DFT results

tantalum(III) nitride (P-6m2), brittle cleavage along a (10-10) sheet of B solutes occupying N lattice sites, WC-type structure, 2.95 B per nm² or 1 per 4 primitive cells of the plane, neutral cell, cut between atomic planes 1.70 Å apart, with N outermost on one side and Ta on the other by RPBE on rescaled r²SCAN geometries (remark: not checked against measurements; may be of another magnetic state; the guest affects this cut only indirectly) -> change in rigid work of separation per B atom relative to the pure crystal -1.38 eV, maximum traction under rigid separation (estimated at the r2SCAN peak-traction opening) 45.7 GPa, relative shift of the maximum traction from the pure-crystal value, estimated at the opening of maximum traction in r2SCAN -17.5 %